First-principles data

Formula, Case, Theory, Remark, Result
*NH3 → *NH2 + *H over Ru(10-11), -, optB88-vdW//rev-vdW-DF2, the same calculation in rev-vdW-DF2 missed its lab check, forward activation barrier from the adsorbed reactant 0.93 eV; saddle-point energy with respect to the gaseous reactant -0.28 eV
the reaction AlH3(N(CH3)3)* → AlH2(N(CH3)3)* + H* on Mo(110) precovered with 5.3 Br per nm², 1.12 nm² cell, RPBE//rev-vdW-DF2, "the layer rearranges into a higher form than its reference, and a lower one may exist; it may split as it lands", forward activation barrier from the adsorbed reactant 0.22 eV